DFT results

[PBEsol+SOC] (10-10)-oriented La3FeAl3Si2 surface (P-62m, #189), 6.1 Å thick layer (remark: doubtful: it includes the strain energy of another functional's geometry): surface energy = 1.28 J/m²
[DFT-PBEsol] KAgCO3 (Pcca, #54): formation energy = -1.37 eV per atom
[DFT-PBEsol] Ag3Cu (P4/nmm, #129), gold-for-silver substitution (site 3 of 3), substitution level 1/24: density of states within about 0.4 eV of the Fermi level = 0.288 states/eV per atom
[MACE-MPA-0 (machine-learned potential)] HfPTe (Immm): bulk modulus = 55 GPa
[DFT-PBEsol] Pt4Cu3Al (C2/m, #12) (remark: doubtful: it relaxed to a cell whose proportions differ from the given one's by over 8%): volume = 13.4 Å³ per atom
[mTASK] CsCl-type PdIn, iron-for-palladium substitution, x_Fe = 25%: density of states within about 0.4 eV of the Fermi level = 0.328 states/eV per atom, spin polarisation near the Fermi level = -20.26 %, net spin moment of the cell = 2.224 μB, largest spin moment on one atom = 2.802 μB
[vdW-DF] Y4Si3 (I-43d, #220), neutral interstitial oxygen, simulation box of 28 atoms (remark: doubtful: the average over energy may be far from the value at the Fermi level itself, and can even change the other way): density of states within about 0.4 eV of the Fermi level = 0.384 states/eV per atom
[DFT-PBEsol] ordered Cd0.125Zn0.875S0.75Te0.25 (Cm, #8), antimony-for-tellurium substitution (next to 1 Cd and 3 Zn), substitution level 1/4 (remark: doubtful): net spin moment of the cell = 0.331 μB, largest spin moment on one atom = 0.085 μB
[PBEsol+D3(BJ)] (010)-oriented Al3B2P4As surface (Cm, #8), 3.6 Å thick layer: ionization energy = 5.60 eV
[mBEEF] Zr2Ti2NbN5 (R3m), neutral Nb-on-Zr antisite (site 1 of 2), 40-atom cell (remark: doubtful: the cells may differ in a second way, such as a distortion that only some of them made, so their differences needn't come from the stated change): density of states within about 0.4 eV of the Fermi level = 0.377 states/eV per atom
[DFT-HSE06] Cr3GaHfSe8 (R3m, #160), neutral interstitial hydrogen, 26-atom host supercell, chemical potentials taken from the elemental phases (remark: doubtful: it includes the strain energy of another functional's geometry): formation energy = 0.98 eV
[DFT-HSE06] (010)-oriented GaAlSSe2 surface (Cc, #9), 11.5 Å thick layer: ionization energy = 6.58 eV
[DFT-PBEsol] CaV2O6 (C2/m, #12), tellurium-for-vanadium substitution, x_Te = 16.7%: net spin moment of the cell = 0.999 μB, largest spin moment on one atom = 0.149 μB
[DFT-r2SCAN] ordered PtI1.5BrCl0.5 (P1, #1): formation energy = -0.43 eV per atom
[TM] (100)-oriented PdCu3 surface (I4/mmm, #139), 9.2 Å thick layer: work function = 4.79 eV
[DFT-PBEsol] Pt7Zn2 (P-31m, #162): theoretical band gap = 0.00 eV